{"compound": "GaNaP", "space_group": "C2/m, monoclinic", "method": "HSE06", "formation energy [eV/atom]": -0.41}
{"compound": "Mn6FeCo5", "space_group": "Immm", "method": "r2SCAN", "formation energy [eV/atom]": -0.09}
{"compound": "Co2Hf3Zn3", "space_group": "Cmcm, orthorhombic", "method": "r2SCAN", "formation energy [eV/atom]": -0.15}
{"compound": "Cu4GaPu", "space_group": "Cmmm, orthorhombic", "method": "r2SCAN", "formation energy [eV/atom]": -0.20}